Computed values

compound	symmetry	system	functional	surface energy per unit area [J/m^2]
orthorhombic SrCaSi3	Cmcm	(1 0 1) surface plane	LDA	0.82
orthorhombic SrAg2SiS4	I222	(1 0 0) surface plane	r²SCAN	0.36